Simulation summary

LDA predicts that NiAs-type ScTe (P63/mmc) (+3% uniaxial strain along [11-20]) has a density of states within about 0.2 eV of the Fermi level of 0.805 states/eV per atom, an energy relative to the unstrained cell of 4.999 meV/atom and a uniaxial stress, positive in tension of 1.986 GPa.
HSE06 gives ZrGa2Al (P4/mmm) a density of states within about 0.2 eV of the Fermi level of 0.414 states/eV per atom, a shear modulus (Hill average) of 43.06 GPa, a Young's modulus (Hill average) of 113.4 GPa, an elastic constant C11 of 145.4 GPa, an elastic constant C12 of 76.38 GPa and an elastic constant C13 of 77.81 GPa.
MVS gives YScC (P2/m) (+1.6% uniaxial strain along [010]) a density of states within about 0.2 eV of the Fermi level of 0.601 states/eV per atom.
LDA+SOC gives V2Pb (I4/mmm) a density of states within about 0.2 eV of the Fermi level of 0.715 states/eV per atom and a mean Fermi velocity of 2.789 10⁵ m/s.
PBEsol predicts that BaPt4Zn (F-43m) has a density of states within about 0.2 eV of the Fermi level of 0.701 states/eV per atom.
r2SCAN gives Heusler ScPd2In (Fm-3m) a density of states within about 0.2 eV of the Fermi level of 0.472 states/eV per atom, a mean Fermi velocity of 6.848 10⁵ m/s, a Drude plasma energy (mean over directions) of 5.893 eV and a resistivity times mean free path, ρλ (mean over directions) of 10.02 10⁻¹⁶ Ω m².
r2SCAN+SOC predicts that BaPdCdGa (R3m) (+2% uniaxial strain along [0001]) has a density of states within about 0.2 eV of the Fermi level of 0.566 states/eV per atom, a mean Fermi velocity of 5.197 10⁵ m/s, an energy relative to the unstrained cell of 1.032 meV/atom and a uniaxial stress, positive in tension of 0.711 GPa.
HSE06 gives Ti2Cu2InGa (P-6m2) (on the lattice of Ti2Pd2InGa) a density of states within about 0.2 eV of the Fermi level of 0.484 states/eV per atom.